DFT results

- InTcO₇Te [#147]: HSE06+D3 formation energy per atom -1.25 eV atom⁻¹
- InAcTe₂ [#225]: r2SCAN+rVV10 formation energy per atom -1.18 eV atom⁻¹
- Ta₂Y₃Si₃ [#193]: DFT (r2SCAN) formation energy per atom -0.60 eV atom⁻¹
- TbCoC2 [Amm2]: DFT (r2SCAN) formation energy per atom -0.39 eV atom⁻¹
- Pt₆B₂Bi [#166]: DFT (r2SCAN) formation energy per atom -0.22 eV atom⁻¹
- SnGa₂Pd₂Mg [#160]: DFT-LDA formation energy per atom -0.51 eV atom⁻¹
- PbTl₂Pd₉ [#123]: DFT (r2SCAN) formation energy per atom -0.24 eV atom⁻¹
- CuAgBr₂ [#122]: r2SCAN+rVV10 formation energy per atom -0.33 eV atom⁻¹
- CoSmGe₂ [#63]: DFT (r2SCAN) formation energy per atom -0.65 eV atom⁻¹
- Ru₃Ni₃ScP₄ [#187]: DFT (r2SCAN) formation energy per atom -0.73 eV atom⁻¹
- ZnCd₂Ca₂O₅ [#166]: DFT (r2SCAN) formation energy per atom -2.07 eV atom⁻¹
- Sr3PO4N [Fmm2]: DFT (r2SCAN) formation energy per atom -2.69 eV atom⁻¹